First-principles data

Calculations on the (11-20) surface of HgSbP in P3m1 (9.6 Å film) with optB86b-vdW (remark: doubtful: the gap is so narrow that the bands may be crossed or inverted) yield a calculated Eg of 0.03 eV.
Calculations on AgTa8 in #139 with PET-OMAD-S (machine-learned potential) yield a min. optical phonon freq. at Γ (imag. as negative) of 63.77 cm⁻¹.
With N12, we obtain for Sb replacing Si (Sb_Si) in half-Heusler AlLiSi (sublattice concentration 1/16) a substitution energy E_sub of 0.50 eV.
With DFT-PBEsol, we obtain for F replacing O (F_O) (4-fold site) in MoNa4N2O2 in #2 (sublattice concentration 1/8) a substitution energy E_sub of 0.48 eV.
Calculations on the (11-20) face of GaTi2C in #166 (6.1 Å thick film) with DFT (r2SCAN) yield a vacuum work function of 3.31 eV.
Calculations on YPd2Sn in P63/mmc with HISS yield a DOS within ~0.2 eV of EF of 0.366 states/eV per atom.
Calculations on MgBaSeSO8 in #146 with DFT-PBEsol yield a volume per atom of 13.1 Å³ per atom.
Calculations on the (010) face of InMoO4 in #65 (13.6 Å thick film) with GAM (remark: doubtful: it includes the strain energy of another functional's geometry) yield an E_surf of 0.46 J m-2.